First-principles data

When the aluminum–oxygen complex (Al$_{\mathrm{Ga}}$–O$_{\mathrm{i}}$) in InGaZnO$_4$ (IGZO) (space group P2/m, No. 10) (ordered cation distribution, stable (not metastable) configuration for each charge state) is calculated with DD-r²SCAN (remark: not checked against measurements), the transition level above valence band (+2/+1) is 0.76 eV, the pressure coefficient of the transition level's height above the valence band (+2/+1) is -14 meV/GPa and the pressure coefficient of the transition level's depth below the conduction band (+2/+1) is 37 meV/GPa.

When 1/6[11$\bar{2}$](111) slip in BeSe (beryllium selenide) (space group F$\bar{4}$3m, No. 216) (glide-set plane neighbouring an intrinsic fault, as for twin growth) is calculated with PBEsol on r²SCAN geometries (remark: not checked against measurements), the unstable stacking fault energy (relaxed only along the normal, relative to the perfect crystal) is 1070 mJ/m² and the fault energy after the whole slip (relaxed only along the normal, relative to the perfect crystal) is 21.1 mJ/m².

We ran transition-state theory with Eckart tunneling on ωB97M-V//ωB97X-D3(BJ) on the gas-phase reaction Hf(CH3)2Cp2 + Si(NH2)4 → Hf(NHSi(NH2)3)(CH3)Cp2 + CH4 (second reactant: a molecular model of an amino group; surface modeled: silicon nitride) (remark: not checked against measurements) and found that its log10 of the reaction probability per collision (100 °C, high-pressure limit) is -15.8, its log10 of the reaction probability per collision (200 °C, high-pressure limit) is -14.1, its log10 of the reaction probability per collision (300 °C, high-pressure limit) is -13.0 and its log10 of the reaction probability per collision (400 °C, high-pressure limit) is -12.2.

We ran RPBE + transition-state theory with a kT/h prefactor on a normal Si-Si bond near the interface between SiO$_2$ and Si$_{0.5}$Ge$_{0.5}$(001) strained to the Si lattice constant (1.6 Å into the Si0.5Ge0.5 from interface 1, total charge 0, reaction: Si-Si + H2 → Si-H + H-Si) (remark: one path at one site in one model; the reactants have a lower arrangement; not checked against measurements) and found that its log10 of the zero-point-corrected forward rate per second (at 125 °C) is -4.7 and its log10 of the zero-point-corrected forward rate per second (at 400 °C) is 2.7.

We ran PBEsol at r²SCAN's lattice on the yttrium–hydrogen complex (Y$_{\mathrm{Al}}$–H$_{\mathrm{i}}$) in alpha-aluminum oxide (charge +1, C1 symmetry, local vibrational mode: the 3rd highest of 3, a bend or wag of H across its bond to O) (remark: its lab check passed, but had no case like this; may lie within the host's longitudinal optical band) and found that its harmonic wavenumber is 919 cm-1.

We ran transition-state theory on ωB97M-V//r²SCAN+rVV10 on the reaction O-AlEt2* + H2O → O-AlEt(OH)* + C2H6 (co-reactant's ligand exchange; following O-H* + AlEt3 → O-AlEt2* + C2H6; the grafted Al is bonded to one O and one OH of the surface) on α-cristobalite SiO$_2$(101) with 4.9 Q3 silanols (single Si-OH) per nm² (lateral cell area of 1.63 nm²) (remark: r2SCAN+rVV10 missed its lab check on barriers) and found that its log10 of the rate constant of crossing the barrier in s⁻¹ (from the adsorbed state, 400 °C) is 6.1.

We ran r2SCAN on F interstitial in an amorphous In-Zn mixed oxide (In:Zn = 5:1 by moles of metal) (at a site where it rests at charge -1 as a fluoride ion, with F bonded to In at 2.16 Å, In at 2.40 Å, In at 2.47 Å, In at 2.50 Å, Fermi level at the conduction band minimum, against ½F2) (remark: a learned potential made the glass; not checked against measurements; one site in one model) and found that its formation energy (charge -1) is -2.37 eV.

When the gas-phase fragmentation [Zn(SiH$_3$)]⁺ → Zn⁺ + SiH$_3$ is calculated with ωB97M-V//ωB97X-D3(BJ) (remark: not checked against measurements), the dissociation energy at 0 K is 3.26 eV.